Sc2FeIn in P4/mmm by GGA-PBEsol -> density of states within about 0.2 eV of the Fermi energy 0.407 states/eV per atom, ⟨v_F⟩ 4.341 10⁵ m/s
Sc4HfNi5 in P4/mmm, #123 by HSE -> density of states within about 0.2 eV of the Fermi energy 0.545 states/eV per atom
Co2ZnSi, (110) film, about 11 Å thick (on the ordered crystal's own axes), with Fe for the outermost Co by HSE -> density of states within about 0.2 eV of the Fermi energy 0.271 states/eV per atom, near-E_F spin polarization 10.46 %, largest local magnetic moment (spin contribution) 2.687 μ_B
CaPd2InGa, film with its surfaces parallel to the (100) planes, ~9 Å thick, indexed on the ordered crystal's axes by GGA-PBEsol -> density of states within about 0.2 eV of the Fermi energy 0.499 states/eV per atom
Nb3S4 in P-3m1, #164 by HSE03 -> density of states within about 0.2 eV of the Fermi energy 0.247 states/eV per atom
Sc2FeAg in P4/mmm, (110) surface, 4.4 Å film by HISS+SOC (remark: doubtful) -> density of states within about 0.2 eV of the Fermi energy 0.838 states/eV per atom
HfPdSi in P-62m, (10-10) surface, 18.9 Å film by r²SCAN+rVV10+SOC -> density of states within about 0.2 eV of the Fermi energy 0.316 states/eV per atom
Ca2Pd3Sb2(100) slab in C2/m, #12, 5.0 Å thick by GGA-PBEsol (remark: doubtful) -> density of states within about 0.2 eV of the Fermi energy 0.723 states/eV per atom